Task: estimate the r2SCAN-D4//ωB97X-D3(BJ) result for the gas-phase dissociative electron attachment e⁻ + BEt2Cl → BEtCl + C2H5⁻ (remark: not checked against measurements).
Answer: thermochemical threshold at 0 K 4.39 eV

Q: What does HSE06 (relaxed in HSE06) give for N on O's site in amorphous InGaZnO4 (cooled at 3 K/ps) (at an O site originally bonded to Ga at 1.85 Å, Zn at 2.03 Å, Zn at 2.07 Å, Zn at 2.09 Å) (remark: a learned potential made the glass; not checked against measurements, and a related check on crystals missed; one site in one model)?
A: The energy change on filling the oxygen vacancy from ½N2 (charge 0 before and -1 after, Fermi level at the conduction band edge, negative if favourable) is -0.39 eV and the energy change on filling the oxygen vacancy from ½N2 (charge +2 before and -1 after, Fermi level at the conduction band edge, negative if favourable) is -0.08 eV.

Q: What does PBEsol + Boltzmann transport with a constant relaxation time give for Heusler ScPt2Sn (r2SCAN-relaxed structure) (remark: the same calculation in r2SCAN missed its lab check on Hall coefficients for a constant mean free path; the lattice has imaginary phonons at 295 K in one or more functionals)?
A: The ordinary low-field Hall coefficient RH at 295 K (negative for electrons) is 0.982 ×10⁻¹⁰ m³/C.

Q: What does B2GP-PLYP-D3(BJ)//ωB97X-D3(BJ) give for gaseous B(SiH3)Cl2 (name: dichloro(silyl)borane) (remark: not checked against measurements)?
A: The ionisation energy (vertical) is 10.53 eV, the adiabatic IE is 9.62 eV, the electron affinity (vertical) is 0.33 eV, the EA (adiabatic) is 0.73 eV and the VDE of the anion is 1.22 eV.